According to DFT-r2SCAN, P substituting for Si at the (211) twin boundary in C11b MoSi2 (substituting on the most open Si site, one solute atom per 0.85 nm²) (remark: not checked against measurements) has an E$_{seg}$ relative to a substitutional site in bulk MoSi$_{2}$ (negative if bound) of -0.03 eV.